* amorphous InGaZnO4 of low density (5.53 g/cm³), In atom (bonded to 5 O; 3.73 Å from the defect) at interstitial H (charge -1; as H on metal; nearest metals Zn at 1.7 Å, Zn at 1.7 Å, Ga at 3.3 Å, Zn at 3.5 Å and In at 3.7 Å): r²SCAN (remark: not checked against measurements; a learned potential made the glass; usually not the lowest form at this charge; without the cell's charged background, about 0.2 eV higher per unit of positive charge; with the core hole its sign may differ) initial-state In 1s core-level shift (CLS) from the mean In binding energy in the defect-free film -0.15 eV, In 1s binding energy shift without final-state effects, relative to the same atom in the absence of the defect -0.01 eV